DFT results

Crystal & System & Functional & Shortest adsorbate–surface N–Cu distance [angstrom] \\
\hline
NO adsorbed on bare Cu(100) & coverage 0.99 per nm², intact & vdW-DF2 & 2.22 \\